Calculated properties

Compound, Symmetry, Case, Method, Remark, Impurity–vacancy binding energy (positive if attractive) [eV]
CNTi2, "I41/amd, no. 141", "vacancy-mediated Bi diffusion, alloy with ordered site occupancy, diffusing atom at a Ti lattice site, forming a pair with a missing Ti atom", PBEsol on r²SCAN geometries, not checked against measurements, 0.42
NNb, "P-6m2, no. 187", "vacancy-mediated Re diffusion, substitutional on the Nb site, paired with V_Nb", PBEsol on r²SCAN geometries, not checked against measurements, 0.14
B2Ti, "P6/mmm, no. 191", "vacancy-mediated Sn diffusion, substitutional on the Ti site, paired with V_Ti", r²SCAN, not checked against measurements; may not be converged with the cell's size, 0.57
RuTi, "Pm-3m, no. 221", "vacancy-mediated Ga diffusion, substitutional on the Ti site, paired with V_Ti", RPBE on r²SCAN geometries, not checked against measurements, -0.15
WSi2, I4/mmm, "Sb migration by the vacancy mechanism, on Si's site, paired with a vacancy of Si", RPBE on r²SCAN geometries, not checked against measurements; may not be converged with the cell's size, 1.00
AlRu, "Pm-3m, no. 221", "vacancy-mediated Cd diffusion, substitutional on the Ru site, paired with V_Ru", r²SCAN, not checked against measurements, 0.25
HfN, "Fm-3m, no. 225", "vacancy-mediated In diffusion, substitutional on the Hf site, paired with V_Hf", optB86b-vdW on r²SCAN geometries, not checked against measurements, 0.15
Al3Ti, "I4/mmm, no. 139", "vacancy-mediated Bi diffusion, substitutional on the Al site, paired with V_Al", PBEsol on r²SCAN geometries, not checked against measurements, 0.48
Mo3Al, Pm-3n, "Pt migration by the vacancy mechanism, on Mo's site, paired with a vacancy of Mo", r²SCAN, not checked against measurements, 0.99
NTi2, "P42/mnm, no. 136", "vacancy-mediated Ir diffusion, substitutional on the Ti site, paired with V_Ti", optB86b-vdW on r²SCAN geometries, not checked against measurements, 0.55
AlCTi2, "P63/mmc, no. 194", "vacancy-mediated La diffusion, substitutional on the Al site, paired with V_Al", r²SCAN, not checked against measurements, 0.38
Pd2Si, "P-62m, no. 189", "vacancy-mediated Ta diffusion, substitutional on the Pd site, paired with V_Pd", r²SCAN, not checked against measurements, 0.10
CNb, "Fm-3m, no. 225", "vacancy-mediated Si diffusion, substitutional on the C site, paired with V_C", optB86b-vdW on r²SCAN geometries, not checked against measurements, -0.03
V2N, P-31m, "Mn migration by the vacancy mechanism, on V's site, paired with a vacancy of V", RPBE on r²SCAN geometries, not checked against measurements, 0.23
Al2Au, "Fm-3m, no. 225", "vacancy-mediated Sc diffusion, substitutional on the Al site, paired with V_Al", RPBE on r²SCAN geometries, not checked against measurements, 0.11
Al3Ni2, "P-3m1, no. 164", "vacancy-mediated W diffusion, substitutional on the Al site, paired with V_Al", RPBE on r²SCAN geometries, not checked against measurements, 0.08